With HSE06 ΔSCF on r2SCAN+rVV10 geometries, we obtain for a surface Hf atom (bonded to 6 O and H; 1.9 Å below the adsorbate-free surface's top heavy atom) beside intact adsorbed SiH3Cl on OH-terminated m-HfO2(-111) (terminal OH: 2.3 nm⁻², bridging OH: 2.3 nm⁻²) (coverage 0.76 × 10¹⁴ cm⁻²) (remark: its lab check passed, but had no case like this; partly dissociated, with a bond stretched by over 18%; at best metastable, as a reacted form is lower; less sure for a transition metal in a compound) a Hf 4f7/2 core-level shift with respect to the substrate line of 0.06 eV.